Calculated properties

compound & case & theory & remark & energy of the +2/0 transition level relative to the valence-band edge of Al0.25Ga0.75N [eV] \\
\hline
an O vacancy near the interface of SiO2 on the polar faces of Al0.25Ga0.75N & 5.8 Å into the amorphous SiO2 from interface 2, the N face, (000-1), of Al0.25Ga0.75N against SiO2, at a site bonded to 2 Si & TASK & one site in one model; a nearby site is lower; a lower state of another sort isn't counted; not converged with the cell's size; the same calculation in HSE06 missed its lab check & 0.67 \\